First-principles data

compound  symmetry  experiment  theory  result
LaUO$_{4}$ (lanthanum uranium oxide)  I4$_{1}$/amd  -  r2SCAN  mass density 8.83 g cm⁻³; energy relative to the most stable decomposition products 70 meV/atom; cohesive energy 7.14 eV atom⁻¹
Fe3Al2Si3O12  Ia-3d  density = 4.318 g/cm³ (garnet (almandine))  r2SCAN  mass density 4.33 g cm⁻³; energy relative to the most stable decomposition products 61 meV/atom; cohesive energy 6.02 eV atom⁻¹
Ti$_{5}$AlPb$_{2}$ intermetallic  P4/mmm  -  r2SCAN  mass density 7.42 g cm⁻³; energy relative to the most stable decomposition products 164 meV/atom; cohesive energy 4.16 eV atom⁻¹; N(E$_{F}$) 0.82 per eV per atom
Hf$_{15}$IO$_{32}$  P1  -  r2SCAN  mass density 9.82 g cm⁻³; cohesive energy 7.45 eV atom⁻¹
Sc$_{4}$Pt$_{5}$ intermetallic  P4/m  -  r2SCAN  mass density 11.71 g cm⁻³; cohesive energy 6.07 eV atom⁻¹; N(E$_{F}$) 0.494 per eV per atom
Cs$_{7}$AsTe$_{2}$  P6$_{3}$/mmc  -  r2SCAN+rVV10  mass density 3.90 g cm⁻³; energy relative to the most stable decomposition products 32 meV/atom; cohesive energy 2.26 eV atom⁻¹
BAsO$_{3}$  P-3  -  r2SCAN+rVV10  mass density 3.19 g cm⁻³; energy relative to the most stable decomposition products 104 meV/atom; cohesive energy 5.42 eV atom⁻¹
MoZn15  P-6m2  -  r2SCAN+rVV10  mass density 7.97 g cm⁻³; energy relative to the most stable decomposition products 48 meV/atom; cohesive energy 1.93 eV atom⁻¹; N(E$_{F}$) 0.44 per eV per atom
La11AgNb4O28  P1  -  r2SCAN  mass density 6.24 g cm⁻³; energy relative to the most stable decomposition products 27 meV/atom; cohesive energy 6.79 eV atom⁻¹
MgGa2Se4  C2/m  -  r2SCAN+rVV10  mass density 4.54 g cm⁻³; cohesive energy 3.53 eV atom⁻¹
RbClO$_{4}$  P2$_{1}$/m  RbClO4 (Pnma): density = 3.01 g/cm³  r2SCAN+rVV10  mass density 3.19 g cm⁻³; energy relative to the most stable decomposition products 22 meV/atom; cohesive energy 3.01 eV atom⁻¹
V$_{3}$RuPd$_{4}$ intermetallic  Pmmm  -  r2SCAN  mass density 9.91 g cm⁻³; energy relative to the most stable decomposition products 70 meV/atom; cohesive energy 4.84 eV atom⁻¹; N(E$_{F}$) 0.75 per eV per atom